tetragonal Zr₃GeO₈(001) with a D88 Ti₅Si₃(101̄0) overlayer / r2SCAN+rVV10 (remark: this method failed a lab check: work of separation) / interface separation energy: 3.09 J/m^2
rhombohedral Zr₃O(101̄1) with a monoclinic CuAl(001) overlayer / r2SCAN+rVV10 / interface separation energy: 3.36 J/m^2 / shortest film–substrate distance: 2.54 Å / work function difference (CuAl minus Zr₃O): 1.61 eV
C2/c Bi2Se3O10(100) on P2/c InNbO4(110) / r2SCAN+rVV10 / interface separation energy: 0.68 J/m^2 / shortest film–substrate distance: 1.80 Å / interfacial dipole shift: 1.09 eV
tetragonal AlInP₂(112) [zincblende (110)] with a rhombohedral BiFeO₃(112̄0) overlayer / r2SCAN+rVV10 / interface separation energy: 1.77 J/m^2 / shortest film–substrate distance: 1.76 Å / interfacial dipole shift: -0.03 eV
cubic Th₃P₄(110) with a fcc Co(110) overlayer / r2SCAN+rVV10 (remark: this method failed a lab check: work of separation) / interface separation energy: 2.86 J/m^2
I-42d CuAlS2(101) on Pm-3m Ca3PN(110) / r2SCAN+rVV10 / interface separation energy: 1.24 J/m^2 / shortest film–substrate distance: 1.85 Å / interfacial dipole shift: 1.72 eV
cubic GaN(111)A with a hexagonal AlN(0001)B overlayer / r2SCAN+rVV10 / interface separation energy: 6.22 J/m^2 / shortest film–substrate distance: 1.92 Å / interfacial dipole shift: -1.05 eV
Cmce BaB2Se6(001) on Cc Cu2GeSe3(010) / r2SCAN+rVV10 / interface separation energy: 0.24 J/m^2 / shortest film–substrate distance: 3.41 Å / interfacial dipole shift: 0.03 eV
cubic CoO(100) with a cubic CdSe(100) overlayer / r2SCAN+rVV10 / interface separation energy: 0.82 J/m^2 / shortest film–substrate distance: 2.31 Å / interfacial dipole shift: 0.31 eV
triclinic HfZrO₄(001) [baddeleyite (001)] with an orthorhombic Nb₂B₃(010) overlayer / r2SCAN+rVV10 (remark: this method failed a lab check: work of separation) / interface separation energy: 2.43 J/m^2
orthorhombic AlGaN₂(110) [wurtzite (10-10)] with a cubic C(100) overlayer / r2SCAN+rVV10 / interface separation energy: 3.48 J/m^2 / shortest film–substrate distance: 1.52 Å / interfacial dipole shift: 1.45 eV
cubic BaZrO₃(110) with an orthorhombic CaTiO₃(100) overlayer / r2SCAN+rVV10 / interface separation energy: 1.61 J/m^2 / shortest film–substrate distance: 1.92 Å / interfacial dipole shift: 1.12 eV
Rh(111) on NiSi(011) (MnP structure) / r2SCAN+rVV10 (remark: this method failed its lab check) / work of interfacial separation per unit area: 4.39 J/m^2 / adhesion energy W_ad (capped at twice the metal's surface energy): 4.39 J/m^2 / contact angle (CA): 50 degrees
hexagonal AcCl₃(101̄0) with a rhombohedral NiTiO₃(0001) overlayer / r2SCAN+rVV10 / interface separation energy: 0.29 J/m^2 / shortest film–substrate distance: 2.24 Å / interfacial dipole shift: -1.22 eV
cubic CaF₂(111) with a hexagonal Hf₅Ge₃(0001) overlayer / r2SCAN+rVV10 (remark: this method failed a lab check: work of separation) / interface separation energy: 0.93 J/m^2
orthorhombic RuP₂(010) with a rhombohedral ZnPdF₆(0001) overlayer / r2SCAN+rVV10 / interface separation energy: 3.09 J/m^2 / shortest film–substrate distance: 1.55 Å / interfacial dipole shift: 3.01 eV
rhombohedral BaTiO₃(112̄0) with a rhombohedral BaGeF₆(011̄2) overlayer / r2SCAN+rVV10 / interface separation energy: 1.05 J/m^2 / shortest film–substrate distance: 2.23 Å / interfacial dipole shift: -0.15 eV
cubic GaN(110) with a bcc Nb(110) overlayer / r2SCAN+rVV10 (remark: this method failed a lab check: work of separation) / interface separation energy: 3.70 J/m^2
orthorhombic ZnSiN₂(010) with a cubic HfB₁₂(100) overlayer / r2SCAN+rVV10 (remark: this method failed a lab check: work of separation) / interface separation energy: 3.63 J/m^2
tetragonal MgF₂(100) with a fcc Au(111) overlayer / r2SCAN+rVV10 (remark: this method failed a lab check: work of separation) / interface separation energy: 0.32 J/m^2
P63/mmc AlTi4N3(0001) on Cmce CoGe2(111) / r2SCAN+rVV10 / interface separation energy: 3.97 J/m^2 / shortest film–substrate distance: 2.42 Å / work function difference (AlTi₄N₃ minus CoGe₂): 0.23 eV
I41/amd ZrSiO4(110) on Cmcm TlI(010) / r2SCAN+rVV10 / interface separation energy: 0.30 J/m^2 / shortest film–substrate distance: 2.68 Å / interfacial dipole shift: 0.36 eV
Si-ended V₃Si(111) covered by Au(001) / r2SCAN+rVV10 / work of interfacial separation per unit area: 3.32 J/m^2 / adhesion energy W_ad (capped at twice the metal's surface energy): 2.79 J/m^2 / contact angle (CA): 0 degrees / metal–substrate distance: 1.40 Å
BeO(112̄0) covered by CuPd(110) / r2SCAN+rVV10 (remark: this method failed a lab check: a work of adhesion's change between two substrates) / work of interfacial separation per unit area: 0.89 J/m^2 / adhesion energy W_ad (capped at twice the metal's surface energy): 0.89 J/m^2 / contact angle (CA): 123 degrees